First-principles data

Within r2SCAN meta-GGA, zinc scandium oxide (ZnSc2O4) in Pnma is found to have a crystal density of 4.36 g cm⁻³, an E_hull (compound itself excluded from the hull) of 89 meV/atom and an atomisation energy per atom of 6.12 eV/atom.
Within r2SCAN+rVV10 with HSE06 band edges, I4_1/amd ZrSiO4(100)/Fm-3m CdF2(111) is found to have a valence band offset E_v(ZrSiO4) − E_v(CdF2) of 1.19 eV and a conduction band offset E_c(ZrSiO4) − E_c(CdF2) of 2.45 eV.
Within dielectric-dependent PBE0, a GaN channel with an a-Hf0.8Mg0.2O1.8 dielectric (remark: a learned potential made the glass) is found to have a calculated E_g of the dielectric of 6.19 eV.
Fd-3m Ge(100)/Fm-3m Ba2MgWO6(100) was studied in r2SCAN+rVV10 with HSE06 band edges, where its valence band offset E_v(Ge) − E_v(Ba2MgWO6) equals 3.19 eV and its conduction band offset E_c(Ge) − E_c(Ba2MgWO6) equals -0.427 eV.
a GaN channel with an a-Tm0.7Ta0.3O1.8 dielectric was studied in r2SCAN with hybrid band edges (remark: a learned potential made the glass; 4f levels left out), where its valence band offset E_v(GaN) − E_v(Tm0.7Ta0.3O1.8) equals 1.01 eV.
Within r2SCAN+rVV10, Fm-3m Pt(111) on a P6_3/m Sr3GaN3(0001) substrate is found to have a shortest distance across the interface of 2.21 Å and an interface dipole of 3.11 eV.
ZrSiO4(101) (zircon structure) with a Mo(110) overlayer was studied in r2SCAN+rVV10 (remark: this method failed a lab check: a work of adhesion's change between two substrates), where its work of interfacial separation per unit area equals 1.74 J/m², its work of adhesion (capped at twice the metal surface energy) equals 1.74 J/m² and its Young contact angle θ_Y equals 119 deg.
ordered Ba3Sb0.5P1.5 in P2_1/m was studied in r2SCAN meta-GGA, where its crystal density equals 4.26 g cm⁻³, its E_hull (compound itself excluded from the hull) equals 3 meV/atom and its atomisation energy per atom equals 3.75 eV/atom.